Computed values

the reaction HCHO* → CH2* + O* on Ru(0001) precovered with 3.1 Me-amd per nm², 1.59 nm² cell, Me-amd: N,N'-dimethylacetamidinate by optB88-vdW//rev-vdW-DF2 (remark: the same calculation in rev-vdW-DF2 missed its lab check on clean surfaces' barriers; the clean surface's cell may differ in width) → energy of the transition state less that on the clean surface, both relative to the gas 0.24 eV
Ti [P63/mmc], free-standing 1.16 nm thick (0001) film, 5 atomic layers by DFT-r2SCAN (remark: magnetic here, unlike the bulk, perhaps spuriously) → relaxed interlayer spacing (layers 1 and 2 from the top) 2.197 Å, relaxed interlayer spacing (layers 2 and 3 from the top) 2.378 Å, relaxed interlayer spacing (layers 3 and 4 from the top) 2.378 Å
a-Al2O3/bixbyite In2O3(001), O atom (bonded to 1 Al at 1.74 Å and 2 In at 2.08 to 2.20 Å; 3.1 Å from the defect's centre; 0.1 Å into the bixbyite In2O3 from the interface) at an O vacancy with added F (charge +1; 1.4 Å into the amorphous Al2O3 from the interface) in a stack by r²SCAN ΔSCF on HSE06 geometries (remark: atoms' shifts narrowly missed their lab check; one small model of the interface) → core-level O 1s binding-energy shift (relative to the mean line inside the bixbyite In2O3 without the defect) 0.82 eV
galena (PbS) [No. 225], Pb-site Ru by DFT-HSE06 → distance from the Ru atom to its nearest neighbour, S (charge +1) 2.45 Å, displacement of the Ru atom from the lattice site (charge +1) 0.03 Å, distance from the Ru atom to its nearest neighbour, S (charge 0) 2.46 Å, displacement of the Ru atom from the lattice site (charge 0) 0.03 Å
ZrSi2 [No. 63], F bound to the Si vacancy, most stable Si vacancy site, F with 2 Zr and 3 Si neighbors by DFT-r2SCAN (remark: not checked against measurements) → binding energy of interstitial F to the vacancy (positive if they attract, without zero-point energy) 1.90 eV, binding energy of interstitial F to the vacancy (positive if they attract, with zero-point energy) 1.92 eV
TiN [Fm-3m], P trapped at a vacancy of Ti, P next to 3 N, including the vacancy's formation, P taken from PH3 with release of H2, removed Ti referred to the pure element by DFT-r2SCAN (remark: not checked against measurements) → solution energy (without zero-point energy) 6.37 eV, solution energy (with zero-point energy) 6.20 eV
β-Si3N4(0001) (NH2: 6.0 nm⁻², NH: 6.0 nm⁻²), band of the N-H stretch of hydrogen-bonded NH2 bonded to Si (the lower in wavenumber of 2 such; one mode per cell) at the reacting site before the step N-H* + N-Hf(NH2)3* → (N)2Hf(NH2)2* + NH3 (earlier: HfCl4 binds at N-H and loses Cl as HCl, then NH3 replaces the grafted group's Cl with NH2, releasing HCl (three times)), supercell cross-section 1.5 nm² by DFT-PBEsol (remark: not checked against measurements; rough, from few k-points) → infrared intensity (per cell, summed over both in-plane directions) 550 km/mol
clean (10-10)-oriented GaN surface, surface N atom (bonded to 3 Ga, and to Mg of the adsorbate; level with the adsorbate-free surface's top heavy atom) beside intact adsorbed MgCp2, surface coverage 1.01 nm⁻² by PBEsol ΔSCF on r²SCAN+rVV10 geometries (remark: its lab check passed, but had no case like this; partly dissociated, with a bond stretched by over 18%) → core-level N 1s binding energy (from the vacuum level of the adsorbate-free surface, calibrated to one measured line) 401.61 eV, core-level N 1s binding-energy shift (relative to the substrate's own line) -0.47 eV
ordered Sc0.125Al0.875N [No. 8], interstitial Mo, atomically ordered alloy by DFT-r2SCAN → distance from the Mo atom to its nearest neighbour, N (charge -3) 2.15 Å
(110) surface of ZnF2 with one extra ZnF2 unit, ligand transfer F* + Al(CH3)3 → CH3* + AlF(CH3)2, which hands CH3 to the added Zn atom (originally bonded to 5 F), 1.65 nm^2 surface supercell by ωB97M-V//r²SCAN+rVV10 (remark: not checked against measurements; a surface atom is also pulled from its site) → reaction energy (from the separated reactants to the separated products) -0.81 eV, reaction energy (from the separated reactants to the adsorbed products, before desorption) -2.90 eV, desorption energy of the gaseous product 2.09 eV
(111)-oriented polar orthorhombic HfO2 (space group Pca2_1) between short-circuited (0001)-oriented ruthenium electrodes, 6 cation planes thick, hcp Ru strained to fit the film, abrupt single-domain model, polarization counted from cubic fluorite, with 1 O added for each outermost cation at its top interface, polarized toward the top interface by r²SCAN+rVV10 (remark: not checked against measurements) → out-of-plane electric field in the film (negative if it opposes the polarization) 5.9 MV/cm
non-crystalline In–Ga–Zn oxide with [In]:[Ga]:[Zn] = 4:2:3, metal with a share of the trapped electrons at an O vacancy holding one H (charge -1; with two electrons trapped on metals) by DFT-r2SCAN (remark: such values missed their lab check; a learned potential made the glass; most sites may ionize in a larger cell; most sites are probably less stable than at charge +1) → size of the quadrupole coupling C_Q of ⁶⁷Zn (mean over 5 sites where that is Zn) 16.1 MHz, size of the quadrupole coupling C_Q of ⁶⁷Zn (lowest of 5 sites where that is Zn) 11.5 MHz, size of the quadrupole coupling C_Q of ⁶⁷Zn (highest of 5 sites where that is Zn) 26.4 MHz, scatter (1σ) of the size of the quadrupole coupling C_Q of ⁶⁷Zn (over 5 sites where that is Zn) 6.0 MHz
Si(111), with one H on each top Si atom, etch step (*Si)3SiBr + H2O(g) → (*Si)2SiBr(OH) + *SiH (H2O breaking the Si-Si back bond), 1.15 nm² cell by r²SCAN+rVV10 → length of the new Si-O bond in the product 1.67 Å, length of the new Si-H bond in the product 1.51 Å
interstitial B at the coincidence interface of tetragonal MoSi2(110) with TiN(001), one solute atom per 1.06 nm², matched at 6:12 surface cells, rotated by 1.7°, TiN strained by 2.7% and -3.8% by DFT-r2SCAN (remark: this method missed its lab check; an idealized interface, with no sites tried inside the TiN) → Rice-Wang change in the work of separation per solute atom (negative if embrittling) (solute on the MoSi2 fracture surface) 1.04 eV, change in the work of separation per area (solute on the MoSi2 fracture surface) 0.16 J/m²
α-cristobalite SiO2 (101) with a trimethylsiloxy grafting density of 2.4 nm⁻² and a surface OH density of 2.4 nm⁻², surface C atom (bonded to 3 H, and to Si of the adsorbate; 2.0 Å below the adsorbate-free surface's top heavy atom) beside reacted SiF2 (turned into CH3F2Si (with CH3 from the slab, on Si)), surface coverage 0.61 nm⁻² by HSE06 ΔSCF on r²SCAN+rVV10 geometries (remark: its lab check passed, but had no case like this; one of several forms of this termination; other products may be lower) → core-level C 1s binding energy (from the vacuum level of the adsorbate-free surface, calibrated to one measured line) 289.02 eV
single H atom on free-standing graphene with a divacancy whose 4 edge carbons are substituted by N by rev-vdW-DF2 on r²SCAN+rVV10 geometries (remark: barely checked against measurements) → binding energy (at its deepest site, against the free atom, positive if bound) 3.97 eV, energy relative to ½ H2 (at its deepest site) -1.55 eV, energy relative to an adatom on the pristine sheet (at its deepest site) -3.03 eV